Simulation summary

DFT-r2SCAN run on amorphous InGaZnO₄ generated with a cooling rate of 270 K/ps, O atom (bonded to 3 In at 2.04 to 2.15 Å), defect-free, quenched sample 8 (remark: such values missed their lab check; a learned potential made the glass) finished: quadrupole coupling C_Q of ¹⁷O = 4.27 MHz, field-gradient asymmetry η = 0.35